First-principles data

r2SCAN+rVV10 gives hexagonal VWSe4 [P-6m2] a heat of formation of -0.73 eV per atom.
r2SCAN meta-GGA gives orthorhombic Cr2IrB2 [Pnnm] a heat of formation of -0.35 eV per atom.
r2SCAN meta-GGA gives MgAgGa2 [P4/mmm] a heat of formation of -0.06 eV per atom.
r2SCAN meta-GGA predicts that monoclinic TaFe2Pd8 [C2/m] has a heat of formation of -0.26 eV per atom.
r2SCAN meta-GGA gives monoclinic CsK2CuF6 [P2_1/c] a heat of formation of -2.54 eV per atom.
r2SCAN+rVV10 predicts that orthorhombic Sr2InGaSe5 [Cmc2_1] has a heat of formation of -1.46 eV per atom.
r2SCAN meta-GGA predicts that tetragonal La3Au2 [P4/mbm] has a heat of formation of -0.70 eV per atom.
r2SCAN+U predicts that monoclinic K3Ni2PaO6 [C2/m] has a heat of formation of -2.17 eV per atom.
r2SCAN+rVV10 gives orthorhombic Fr3InSb2 [Ibam] a heat of formation of -0.55 eV per atom.
r2SCAN+U+rVV10 predicts that triclinic RbNaCuBr4 [P-1] has a heat of formation of -1.24 eV per atom.
r2SCAN+rVV10 gives rhombohedral La8PtSe4S3 [R-3m] a heat of formation of -2.21 eV per atom.
r2SCAN meta-GGA predicts that cubic EuIrAgH6 [F-43m] has a heat of formation of -0.41 eV per atom.
r2SCAN meta-GGA gives tetragonal Zr2Rh2Sn [P4/mbm] a heat of formation of -0.82 eV per atom.
r2SCAN+rVV10 predicts that C17H20O3 [P-1] has a heat of formation of -0.20 eV per atom.
r2SCAN+rVV10 gives Cs2PaSeI5 [I4mm] a heat of formation of -1.47 eV per atom.
r2SCAN meta-GGA predicts that tetragonal Pd2NiSn [P4/mmm] has a heat of formation of -0.33 eV per atom.